1. La₄MgZn₃ [Pmmm, no. 47]: DFT-r2SCAN colour CIELAB (L*) 83, colour CIELAB (a*) -4, colour CIELAB (b*) 1, colour CIELAB (C*) 4
2. TiAl₂Si [I4/mmm, no. 139]: DFT-r2SCAN colour CIELAB (L*) 80, colour CIELAB (a*) 2, colour CIELAB (b*) 0.00, colour CIELAB (C*) 2